compound & system & theory & remark & result \\
\hline
bare Co(0001) & Mo atom (bonded to 8 C, and to 4 Co of the surface) of intact adsorbed Mo(C6H6)2, coverage 1.19 per nm² & r²SCAN ΔSCF on r²SCAN+rVV10 geometries & not checked against measurements; partly dissociated, with a bond stretched by over 18%; about the mean of a spin-split line; less sure for a transition metal in a compound & core-level Mo 3d5/2 binding-energy shift (relative to Mo bonded to 12 C in gaseous Mo(C6H6)2, after adding the adsorbate-free surface's work function) 0.37 eV; initial-state part of the Mo 3d5/2 shift (relative to Mo bonded to 12 C in gaseous Mo(C6H6)2, after adding the adsorbate-free surface's work function) 3.15 eV; final-state (screening) part of the Mo 3d5/2 shift (relative to Mo bonded to 12 C in gaseous Mo(C6H6)2, after adding the adsorbate-free surface's work function) -2.78 eV \\
uncovered (111) face of In$_2$O$_3$ in its bixbyite form & Mo atom (bonded to 2 O and 2 Cl, and to O of the surface) of intact adsorbed MoO2Cl2, 0.56 nm⁻² coverage & HSE06 ΔSCF on r²SCAN+rVV10 geometries & not checked against measurements; at best metastable, as a reacted form is lower; less sure, as electrons probably drifted into a level that the hole pulls down; less sure for a transition metal in a compound & core-level Mo 3d5/2 binding-energy shift (relative to Mo bonded to 2 O and 2 Cl in gaseous MoO2Cl2) -1.77 eV \\
p(2×2) asymmetric-dimer reconstruction of clean Si(100) & Mo atom (bonded to 5 Cl) of intact adsorbed MoCl5, 0.85 nm⁻² coverage & r²SCAN ΔSCF on r²SCAN+rVV10 geometries & not checked against measurements; may be in another magnetic state; at best metastable, as a reacted form is lower; less sure, as electrons probably drifted into a level that the hole pulls down; about the mean of a spin-split line; less sure for a transition metal in a compound & core-level Mo 3d5/2 binding-energy shift (relative to Mo bonded to 6 C in gaseous hexacarbonylmolybdenum) -0.88 eV; final-state (screening) part of the Mo 3d5/2 shift (relative to Mo bonded to 6 C in gaseous hexacarbonylmolybdenum) -3.06 eV \\
adsorbate-free Cu(100) & Mo atom (in C5MoO5; bonded to 5 C, and to 4 Cu of the surface) of reacted Mo(CO)6 (split into C5MoO5 (on Cu) and CO (on Cu)), 0.99 nm⁻² coverage & RPBE ΔSCF on r²SCAN+rVV10 geometries & not checked against measurements; other products may be lower; less sure for a transition metal in a compound & core-level Mo 3d5/2 binding-energy shift (relative to Mo bonded to 6 C in gaseous hexacarbonylmolybdenum, after adding the adsorbate-free surface's work function) -2.34 eV \\